Calculated properties

Pd3P2S8 (space group P-3m1), sheet, 1 layer / PET-OMat-S+D3(BJ) (machine-learned potential) / cleavage energy Ecl 0.48 J m-2
Mn₂VSbTe₅ (space group P3m1, #156), two-dimensional structure, 1 ML / PBE+D3(BJ) / cleavage energy Ecl 0.66 J m-2
GeSSe (space group P3m1, #156), two-dimensional structure, 1 ML / PBE+D3(BJ) / cleavage energy Ecl 0.37 J m-2
SnSSe (space group P-3m1), sheet, 4 layers / MACE-MPA-0+D3(BJ) (machine-learned potential) / cleavage energy Ecl 0.40 J m-2
HfSSe (space group P3m1, #156), two-dimensional structure, 1 ML / PBE+D3(BJ) / cleavage energy Ecl 0.41 J m-2
Hf₂ZrS₄Se₂ (space group C2/m, #12), two-dimensional structure, 1 ML / PBE+D3(BJ) / cleavage energy Ecl 0.41 J m-2
BiSb₃Se₃Te₃ (space group Pm, #6), two-dimensional structure, 3-layer stack / PET-OMat-S+D3(BJ) (machine-learned potential) / cleavage energy Ecl 0.40 J m-2
W₃S₅Se (space group Cm, #8), two-dimensional structure, 2-layer stack / PBE+D3(BJ) / cleavage energy Ecl 0.58 J m-2
GeSn₂S₃Se₃ (space group Cm, #8), two-dimensional structure, 2-layer stack / DFT-LDA / cleavage energy Ecl 0.30 J m-2
rhombohedral graphite (C), two-dimensional structure, 2-layer stack / DFT-LDA / cleavage energy Ecl 0.14 J m-2
BN (space group P-6m2), sheet, 2 layers / rev-vdW-DF2 / cleavage energy Ecl 0.38 J m-2
W₃MoS₈ (space group Cm, #8), two-dimensional structure, 1 ML / PBE+D3(BJ) / cleavage energy Ecl 0.55 J m-2
GeBiSbTe₄ (space group P2/m, #10), two-dimensional structure, 1 ML / rev-vdW-DF2 (remark: doubtful) / cleavage energy Ecl 0.33 J m-2
beta-InSe (space group P63/mmc), sheet, 2 layers / PBE+D3(BJ) / cleavage energy Ecl 0.30 J m-2
SnBeS₂ (space group Cm, #8), two-dimensional structure, 1 ML / PET-OMAD-S+D3(BJ) (machine-learned potential) / cleavage energy Ecl 0.60 J m-2
SbInSeTe2 (space group R3m), sheet, 1 layer / MACE-MPA-0+D3(BJ) (machine-learned potential) / cleavage energy Ecl 0.47 J m-2
MoReS₂Se₂ (space group Cm, #8), two-dimensional structure, 1 ML / PBE+D3(BJ) / cleavage energy Ecl 0.63 J m-2
WMoO4 (space group Cm), sheet, 1 layer / r2SCAN+D3(BJ) / cleavage energy Ecl 0.42 J m-2
SiH (space group P-3m1, #164), two-dimensional structure, 3-layer stack / rev-vdW-DF2 / cleavage energy Ecl 0.20 J m-2
Cd₂I₃Cl (space group R-3m, #166), two-dimensional structure, 2-layer stack / r2SCAN+D3(BJ) / cleavage energy Ecl 0.18 J m-2
LiCuBr₂ (space group P-4m2, #115), two-dimensional structure, 4-layer stack / PBE+D3(BJ) / cleavage energy Ecl 0.31 J m-2
α-GeSe (space group Pnma), sheet, 1 layer / DFT-LDA (remark: doubtful) / cleavage energy Ecl 0.41 J m-2
HfSTe (space group P3m1), sheet, 1 layer / PBE+D3(BJ) / cleavage energy Ecl 0.43 J m-2
NiNb₂S₅ (space group Cmcm, #63), two-dimensional structure, 2-layer stack / PBE+D3(BJ) / cleavage energy Ecl 0.49 J m-2